HSE06 on r2SCAN geometries gives an O atom (bonded to 2 In, 1 Ga and 1 Zn; 3.98 Å from the defect) at interstitial H (charge -1; as a hydroxyl; nearest metals In at 2.6 Å, Ga at 2.6 Å, Ga at 3.1 Å, In at 3.3 Å and Ga at 3.4 Å) in a-InGaZnO4 (low density, 5.53 g/cc) (remark: such values missed their lab check; a learned potential made the glass; metals trap two of the electrons, and in HSE06 such forms are almost never as stable as charge +1) an electric quadrupole coupling constant C_Q of the O-17 nucleus of -2.21 MHz.